{"formula": "amorphous form of InGaZnO4", "case": "Ga atom (neighbours O at 1.85, 1.85 and 1.90 Å; H at 1.60 Å; nearest metal Zn at 3.05 Å; 1.6 Å from the defect) at an O vacancy holding one H (charge +1; as H on metal; the missing O was bonded to 1 Ga and 2 Zn; nearest metals Ga at 1.7 Å, Zn at 2.2 Å, Zn at 2.3 Å, Ga at 3.2 Å and Ga at 3.4 Å)", "xc": "r²SCAN ΔSCF", "remark": "not checked against measurements; a learned potential made the glass; without the cell's charged background, about 0.2 eV higher per unit of positive charge", "Ga 2p BE shift vs. mean Ga BE of the defect-free film [eV]": 0.07}